DFT results

Q: What does r2SCAN+rVV10 give for Pd3AuBi6Sb2 (space group R-3)?
A: The real permittivity ε′ at 633 nm is -8.1 and the imaginary dielectric function ε2(633 nm) is 31.

Task: estimate the DFT (r2SCAN) result for TaNb2Ge6 (space group C222).
Answer: real permittivity ε′ at 633 nm 22 and imaginary dielectric function ε2(633 nm) 35

Task: estimate the DFT (r2SCAN) result for YbRu3B2 (space group P6/mmm).
Answer: real permittivity ε′ at 633 nm -1.3 and imaginary dielectric function ε2(633 nm) 13

Task: estimate the DFT (r2SCAN) result for Sr2Ni4GeP3 (space group P-4m2).
Answer: real permittivity ε′ at 633 nm -4.4 and imaginary dielectric function ε2(633 nm) 11

Task: estimate the DFT (r2SCAN) result for CaNiGe (space group I41md).
Answer: real permittivity ε′ at 633 nm -5.3 and imaginary dielectric function ε2(633 nm) 12

Task: estimate the DFT (r2SCAN) result for RhPtIn2 (space group P4/mmm).
Answer: real permittivity ε′ at 633 nm 2.3 and imaginary dielectric function ε2(633 nm) 11

Q: What does DFT (r2SCAN) give for Y2CoInC (space group P4/mmm)?
A: The real permittivity ε′ at 633 nm is 0.86 and the imaginary dielectric function ε2(633 nm) is 19.

Q: What does DFT (r2SCAN) give for CaAuIn (space group P-6m2)?
A: The real permittivity ε′ at 633 nm is -15 and the imaginary dielectric function ε2(633 nm) is 13.

Q: What does DFT (r2SCAN) give for ordered Sr0.5Ca0.5Ge2 (space group Immm)?
A: The real permittivity ε′ at 633 nm is -0.07 and the imaginary dielectric function ε2(633 nm) is 10.

Q: What does DFT (r2SCAN) give for Ca2CuGa3Ge4 (space group P-4m2)?
A: The real permittivity ε′ at 633 nm is 5.4 and the imaginary dielectric function ε2(633 nm) is 23.

Q: What does r2SCAN+rVV10 give for NbPo2 (space group R3m)?
A: The real permittivity ε′ at 633 nm is 13 and the imaginary dielectric function ε2(633 nm) is 8.1.

Q: What does DFT (r2SCAN) give for MgIn2 (space group C2/m)?
A: The real permittivity ε′ at 633 nm is -40 and the imaginary dielectric function ε2(633 nm) is 15.